{"formula": "Hf3ZrSe8 (hafnium zirconium selenide)", "sg": "P-3m1", "xc": "PBE+D3(BJ)", "formation energy [eV/atom]": -1.34}
{"formula": "Ti2Ta2NbVSi12", "sg": "C2", "xc": "RPBE", "remark": "doubtful: it includes the strain energy of another functional's geometry", "formation energy [eV/atom]": -0.47}
{"formula": "LaAgOS", "sg": "P4/nmm", "xc": "PBE", "formation energy [eV/atom]": -2.00}
{"formula": "Li2CdGeO4", "sg": "C2221", "xc": "MACE-MPA-0+D3(BJ) (machine-learned potential)", "formation energy [eV/atom]": -1.93}
{"formula": "GeSi3C3Sn", "sg": "P3m1", "xc": "LDA", "formation energy [eV/atom]": 0.38}
{"formula": "Pb5SeTe4", "sg": "C2/m", "xc": "PET-MAD-S 1.6 (machine-learned potential)", "formation energy [eV/atom]": -0.55}
{"formula": "TaNbO5 (tantalum niobium oxide)", "sg": "Pmc21", "xc": "LDA", "remark": "doubtful: it includes the strain energy of another functional's geometry", "formation energy [eV/atom]": -2.99}
{"formula": "Al3In2P3Sb2", "sg": "Cm", "xc": "PET-MAD-S 1.6 (machine-learned potential)", "formation energy [eV/atom]": -0.38}